Crystal	Space group	System	Functional	Result
Bi2AsS2	C2/m	-	r2SCAN meta-GGA	strong-absorption onset (α = 10 μm⁻¹) 1.590 eV; R(589 nm) 40.92 %; optical constant n at 589 nm 4.380; optical extinction coefficient at a wavelength of 589 nm 0.844; optical constant n at 193 nm 0.944; optical extinction coefficient at a wavelength of 193 nm 2.203
GeS2	I-42d	+1% biaxial strain in the (100) plane	GGA-PBEsol	CBM effective mass 0.87 m_e